Calculated properties

Calculations on TiV3Se8 (space group R-3m) with r²SCAN+rVV10 yield a logarithmic volume derivative of the magnetic moment of 0.39 and a modulus of hydrostatic compression of 32.3 GPa.

With r2SCAN, we obtain for TlGd(PO4)2 (space group I-4m2) a paramagnetic Curie–Weiss temperature of -0.66 K.

Calculations on C6H4ClN3O4 (space group P21) with r²SCAN+rVV10 shifted to the HSE06 gap yield a refractive index along the b axis at 589 nm of 1.73, a n (λ = 589 nm, E at 22° to c) of 2.22 and a refractive index at 589 nm for light polarized at 26° to a of 2.39.

Calculations on Fe2RhPt (space group Pmmm) with r2SCAN yield a ρλ product along the least favorable axis of 20.5 ×10⁻¹⁶ Ω m².

Calculations on Li2Pb2CuB4O10 (space group C2/c) with r²SCAN+U yield a V_zz(Li) of 0.197 ×10²¹ V/m², an EFG asymmetry (Li) of 0.77, a magnitude of the Li quadrupole coupling constant of 0.191 MHz, a highest zero-field quadrupole resonance frequency of the Li nuclei of 0.104 MHz, a V_zz(Pb) of -41.1 ×10²¹ V/m² and an EFG asymmetry (Pb) of 0.54.

Calculations on the hafnium zirconium antimonide HfZr2Sb3 (space group Cmcm) with r2SCAN yield a mean Bader effective charge Q_B of Hf of 1.12 e, a mean Bader effective charge Q_B of Zr of 1.30 e and a mean Bader effective charge Q_B of Sb of -1.24 e.

Calculations on LaAgIn6 (space group Cmmm) with r2SCAN yield a nearest-neighbour bond length d(Ag–In) of 2.86 Å, a distance between nearest indium atoms of 3.03 Å and a nearest-neighbour bond length d(La–In) of 3.37 Å.

Calculations on the cesium scandium protactinium selenide Cs4Sc3PaSe8 (space group R-3m) with r²SCAN+rVV10 yield a maximum sphere-projected spin moment of 1.03 μB.